Computed values

[DFT (LDA)] TeSe (space group C2, no. 5): alloy formation energy referenced to the P3121 phases of tellurium and selenium = -8.798 meV/atom